* Ni4SiGe3 (space group Pm, monoclinic): PBE average distance d_avg from Ge to the 6 nearest atoms 2.436 angstrom, average distance d_avg from Si to the 6 nearest atoms 2.377 angstrom
* SnSi2GeO8 (space group P2): PBEsol average distance d_avg from Ge to the 6 nearest atoms 1.900 angstrom, average distance d_avg from Si to the 6 nearest atoms 1.823 angstrom
* PtPdCo2Ge4 (space group Pm, monoclinic): PBE average distance d_avg from Ge to the 6 nearest atoms 2.504 angstrom
* Hf2GeN2O3 (space group Cmc21, orthorhombic): PBEsol average distance d_avg from Ge to the 6 nearest atoms 2.079 angstrom